Computed values

SrAl<sub>2</sub>Te<sub>4</sub> (I422); SevenNet-0 (machine-learned potential); energy of formation: -0.87 eV/atom
Zr<sub>2</sub>N (P-31m); PBEsol; energy of formation: -1.33 eV/atom
Ca<sub>4</sub>AsBiO (I4mm); MS2 (remark: doubtful: it includes the strain energy of another functional's geometry); energy of formation: -1.67 eV/atom
Zr3Pd4BiAs3 (I222); HSE06; energy of formation: -0.86 eV/atom
Ba<sub>2</sub>CaB<sub>2</sub>Se<sub>4</sub>O<sub>2</sub> (P-1); PBEsol; energy of formation: -1.78 eV/atom
MgAl<sub>2</sub>Se<sub>4</sub> (I422); rVV10 (remark: doubtful: it includes the strain energy of another functional's geometry); energy of formation: -0.83 eV/atom
Nb4Ni4SiGe3 (I4mm); MACE-MPA-0 (machine-learned potential); energy of formation: -0.54 eV/atom
Cs<sub>2</sub>Na<sub>2</sub>MgZnO<sub>4</sub> (C2); PBEsol; energy of formation: -1.57 eV/atom
ScCu<sub>2</sub>GaO<sub>4</sub> (P-3m1); PBEsol; energy of formation: -1.90 eV/atom
Ca<sub>3</sub>Ga<sub>2</sub>Sb<sub>4</sub> (C2/c); MACE-MPA-0 (machine-learned potential); energy of formation: -0.64 eV/atom
MgGeSb<sub>2</sub> (I-42d); r²SCAN; energy of formation: -0.14 eV/atom
Li<sub>2</sub>BeSi (F-43m); RPA@r²SCAN; energy of formation: -0.18 eV/atom
Sr<sub>2</sub>In<sub>2</sub>Si<sub>2</sub>PN<sub>5</sub> (P1); r²SCAN+SOC; energy of formation: -0.78 eV/atom
Hf<sub>2</sub>GeS<sub>4</sub>Se<sub>2</sub> (Cm); r²SCAN+rVV10; energy of formation: -1.21 eV/atom
MgTlO<sub>6</sub>I (P312); revTPSS; energy of formation: -0.99 eV/atom
Ge<sub>2</sub>Se<sub>3</sub> (R-3); rVV10; energy of formation: -0.07 eV/atom
InGe2SbSe5 (P3m1); optPBE-vdW; energy of formation: -0.30 eV/atom
Mg2Hf3GeO10 (Cm); r²SCAN; energy of formation: -3.15 eV/atom
SrMg2AuGa (I4mm); PBEsol; energy of formation: -0.47 eV/atom
Ir2CuAl (Fm-3m); PET-OMat-S (machine-learned potential); energy of formation: -0.37 eV/atom
Fe<sub>8</sub>Ga (I4/mmm); PET-OMat-S (machine-learned potential); energy of formation: -0.04 eV/atom
KZnP (P6<sub>3</sub>/mmc); PBEsol; energy of formation: -0.45 eV/atom
Mo<sub>3</sub>Rh<sub>2</sub>Ni (P-6m2); OFR2; energy of formation: 0.00 eV/atom
VSi (P2<sub>1</sub>3); PBEsol; energy of formation: -0.53 eV/atom